Simulation summary

CsCoF4 [I4/mcm, no. 140]
functional: r2SCAN+U
Curie-Weiss temperature θCW: -355 K

FrAm(SO4)2 [P-1, no. 2]
functional: DFT-r2SCAN
on-site magnetic moment m_Am: 5.45 Bohr magnetons

TlBiCdF6 [P-31c]
functional: DFT-r2SCAN
average atomic basin volume of thallium from Bader analysis: 32.8 Å^3
average atomic basin volume of bismuth from Bader analysis: 18.4 Å^3
average atomic basin volume of cadmium from Bader analysis: 15.0 Å^3
average atomic basin volume of fluorine from Bader analysis: 18.0 Å^3

BaAuScTe3 [P21/m]
functional: r2SCAN+rVV10
hole eff. mass (b direction): 0.16 m_e
hole mass along an axis tilted 15° from [101]: 0.72 m_e
hole mass along an axis tilted 7° from [10−1]: 1.6 m_e